dissociation of adsorbed N2H4 into adsorbed NH2NH and H on C2H5-precovered Ru(0001) (5.9 C2H5 per nm²), lateral cell area: 1.02 nm²; r²SCAN+rVV10//rev-vdW-DF2 (remark: the same calculation in rev-vdW-DF2 missed its lab check on clean surfaces' barriers; any barrier to entering the layer is left out); transition-state energy referenced to the vapor-phase reactant: -0.06 eV
the reaction CoCp2* → Co(cyclo[CCHCHCHCH])(Cp)* + H* on Co/Si-terminated CoSi(100) precovered with 10.2 H per nm², 1.56 nm² cell; optB88-vdW//rev-vdW-DF2 (remark: the same calculation in rev-vdW-DF2 missed its lab check on clean surfaces' barriers; any barrier to entering the layer is left out); transition-state energy referenced to the vapor-phase reactant: -0.73 eV
dissociation of adsorbed HCOOH into adsorbed CHOH and O on CO-precovered Mo(110) (10.7 CO per nm²), lateral cell area: 1.12 nm²; r²SCAN+rVV10//rev-vdW-DF2 (remark: the same calculation in rev-vdW-DF2 missed its lab check on clean surfaces' barriers; any barrier to entering the layer is left out); transition-state energy referenced to the vapor-phase reactant: -0.24 eV
elementary step AlH(CH3)2* → Al(CH3)2* + H* on Al3Ta(110) (Al termination) with CH3 pre-adsorbed at 8.6 per nm², lateral cell area: 1.4 nm²; optB88-vdW//rev-vdW-DF2 (remark: the same calculation in rev-vdW-DF2 missed its lab check on clean surfaces' barriers; the layer has a lower arrangement that the search missed; the layer rearranges into a higher form than its reference, and a lower one may exist); transition-state energy referenced to the vapor-phase reactant: 1.04 eV
Si3H8* dissociation to SiH3SiHSiH3* + H* over F-precovered (15.4 nm⁻²), Si-terminated C54-TiSi2(111), lateral cell area: 1.36 nm²; rev-vdW-DF2 (remark: this method missed its lab check on clean surfaces' barriers; the layer has a lower arrangement that the search missed; the surface itself rearranges; counts from the reactant's rearranged layer; the top may be too high, as its layer is in a higher form than the reactant's; may include a further rebuilding of the surface); transition-state energy referenced to the vapor-phase reactant: 2.12 eV
the reaction Co(CH2CHCH2)(CO)3* → Co(CH2CHCH2)(CO)2* + CO* on Si-terminated CoSi2(111) precovered with 2.7 N(CH3)2 per nm², 1.49 nm² cell; r²SCAN+rVV10//rev-vdW-DF2 (remark: the same calculation in rev-vdW-DF2 missed its lab check on clean surfaces' barriers; the path may rise further; any barrier to entering the layer is left out; only an estimate, as no saddle converged); transition-state energy referenced to the vapor-phase reactant: -0.49 eV
decomposition of surface-bound SiH2Cl2 to surface-bound SiH2Cl and Cl on Si-terminated PtSi(011) (b < a < c) bearing an Si precoverage of 15.8 per nm², lateral cell area: 1.58 nm²; RPBE//rev-vdW-DF2 (remark: the search may have missed a lower arrangement of the layer); transition-state energy referenced to the vapor-phase reactant: 0.93 eV
elementary step W(CH3)6* → W(CH3)5* + CH3* on the Si-terminated tetragonal WSi2(112) slab bearing 14.5 additional Si adatoms per nm², lateral cell area: 1.24 nm²; optB88-vdW//rev-vdW-DF2 (remark: the same calculation in rev-vdW-DF2 missed its lab check on clean surfaces' barriers; the search may have missed a lower arrangement of the layer); transition-state energy referenced to the vapor-phase reactant: -0.08 eV
surface reaction CH3CH(CH3)OH(ads) → CH3C(CH3)OH(ads) + H(ads) on Ir(111) precovered with 1.9 ethylcyclopentadienyl groups per nm², lateral cell area: 1.61 nm²; rev-vdW-DF2 (remark: this method missed its lab check on clean surfaces' barriers; any barrier to entering the layer is left out); transition-state energy referenced to the vapor-phase reactant: 0.10 eV
reaction SiH2I2* → SiHI2* + H* on Si-terminated IrSi(011) (axes b < a < c) precovered with 2.5 CH2CHCH2 per nm², lateral cell area: 1.57 nm²; RPBE//rev-vdW-DF2; transition-state energy referenced to the vapor-phase reactant: 1.12 eV
dissociation of Rh(acac)3* into Rh(acac)2* and acac* on Rh(111) with 11.4 preadsorbed Al atoms per nm², 1.57 nm² cell, acac: acetylacetonate; rev-vdW-DF2 (remark: this method missed its lab check on clean surfaces' barriers; the layer has a lower arrangement that the search missed; the barrier may be far too high, as the path may not begin at the reactant's lowest pose; the search may have missed a lower arrangement of the layer; the path may rise further; only an estimate, as no saddle converged; further bonds break past the saddle); transition-state energy referenced to the vapor-phase reactant: -0.40 eV
reaction Cu(dmap)2* → Cu(dmap)* + dmap* on Al-terminated θ-CuAl2(001) precovered with 2.7 CH3CH(CH2)CH3 per nm², 1.83 nm² cell, dmap: 1-dimethylamino-2-propoxide; RPBE//rev-vdW-DF2 (remark: the surface itself rearranges; the layer rearranges into a higher form than its reference, and a lower one may exist; the search may have missed a lower arrangement of the layer; any barrier to entering the layer is left out; the top lies below the separated reactants or products); transition-state energy referenced to the vapor-phase reactant: 0.00 eV
reaction Ni(Me-amd)2* → Ni(Me-amd)* + Me-amd* on Ni/Si-terminated NiSi(111) precovered with 7.8 Ni per nm², 1.54 nm² cell, Me-amd: N,N'-dimethylacetamidinate; RPBE//rev-vdW-DF2 (remark: the saddle has no imaginary mode on a rigid slab); transition-state energy referenced to the vapor-phase reactant: -1.57 eV; transition-state energy relative to that on the clean surface, both referenced to the gas phase: 0.63 eV
reaction Ti(N(CH3)2)2Cl2* → Ti(CH3NCH2)(N(CH3)2)Cl2* + H* on Al-terminated γ-TiAl(110) precovered with 17.5 Al per nm², lateral cell area: 1.37 nm²; RPBE//rev-vdW-DF2 (remark: the barrier may be too high, as the path starts above the reactants' lowest state; the barrier may be too low, as DFT didn't follow the whole path); transition-state energy referenced to the vapor-phase reactant: 1.29 eV; transition-state energy relative to that on the clean surface, both referenced to the gas phase: 0.24 eV
I transfer to the surface (SiH2I2* → SiH2I* + I*) on the Si-terminated (112) slab of tetragonal MoSi2 with a preadsorbed F layer of 14.5 atoms nm⁻², lateral cell area: 1.24 nm²; RPBE//rev-vdW-DF2 (remark: the layer has a lower arrangement that the search missed; the surface itself rearranges; the layer rearranges into a higher form than its reference, and a lower one may exist; may include a further rebuilding of the surface; only an estimate, as no saddle converged); transition-state energy referenced to the vapor-phase reactant: 5.84 eV; transition-state energy relative to that on the clean surface, both referenced to the gas phase: 5.48 eV
reaction Ti(N(CH3)2)2Cl2* → Ti(N(CH3)2)Cl2* + N(CH3)2* on Al-terminated Al3Ti(110) precovered with 7.1 CH3 per nm², lateral cell area: 1.4 nm²; RPBE//rev-vdW-DF2 (remark: the layer has a lower arrangement that the search missed; the layer rearranges into a higher form than its reference, and a lower one may exist; the search may have missed a lower arrangement of the layer; the layer is metastable; only an estimate, as no saddle converged); transition-state energy referenced to the vapor-phase reactant: 5.60 eV
the reaction AlI3* → AlI2* + I* on Al/Ni-terminated NiAl(110) precovered with 3.2 PF3 per nm², 0.94 nm² cell; RPBE//rev-vdW-DF2 (remark: the saddle has no imaginary mode on a rigid slab; the layer rearranges into a higher form than its reference, and a lower one may exist; any barrier to entering the layer is left out; an earlier saddle may be higher); transition-state energy referenced to the vapor-phase reactant: 0.91 eV
the reaction SiH3CH3* → SiH2CH3* + H* on Si-terminated Mo3Si(110) precovered with 17.0 O per nm², 1.35 nm² cell; rev-vdW-DF2 (remark: this method missed its lab check on clean surfaces' barriers; the layer has a lower arrangement that the search missed; the surface itself rearranges; counts from the reactant's rearranged layer; the top may be too high, as its layer is in a higher form than the reactant's; the search may have missed a lower arrangement of the layer; may include a further rebuilding of the surface); transition-state energy referenced to the vapor-phase reactant: 0.38 eV
the reaction SiCl2F2* → SiClF2* + Cl* on Si-terminated HfSi(210) (axes b < c < a); RPBE//rev-vdW-DF2 (remark: DFT didn't follow the whole path); transition-state energy referenced to the vapor-phase reactant: 0.60 eV
the reaction SiH3N(CH3)2* → N(CH3)2* + SiH3* on Si-terminated TaSi2(10-12) precovered with 17.7 Ta per nm², 1.53 nm² cell; rev-vdW-DF2 (remark: this method missed its lab check on clean surfaces' barriers; the layer has a lower arrangement that the search missed; further bonds break past the saddle); transition-state energy referenced to the vapor-phase reactant: -3.38 eV
elementary step RuCl2(CO)3* → RuCl(CO)3* + Cl* on RuAl(100) (Al termination) with CH3 pre-adsorbed at 5.6 per nm², lateral cell area: 1.07 nm²; r²SCAN+rVV10//rev-vdW-DF2 (remark: the same calculation in rev-vdW-DF2 missed its lab check on clean surfaces' barriers; the layer rearranges into a higher form than its reference, and a lower one may exist; any barrier to entering the layer is left out); transition-state energy referenced to the vapor-phase reactant: -2.37 eV
reaction RhCl(CO)2* → RhCl(CO)* + CO* on Si-terminated MnP-type RhSi(011) (axes b < a < c) precovered with 7.6 Cl per nm², lateral cell area: 1.58 nm²; optB88-vdW//rev-vdW-DF2 (remark: the same calculation in rev-vdW-DF2 missed its lab check on clean surfaces' barriers; the layer rearranges into a higher form than its reference, and a lower one may exist; any barrier to entering the layer is left out); transition-state energy referenced to the vapor-phase reactant: -1.38 eV
I elimination from adsorbed cyclo[C(CH3)(SiI3)CHCHCHCH] to cyclo[C(CH3)(SiI2)CHCHCHCH]* and I* on the ZrSi2(021) surface terminated by Si (axes c < a < b); RPBE//rev-vdW-DF2; transition-state energy referenced to the vapor-phase reactant: 0.92 eV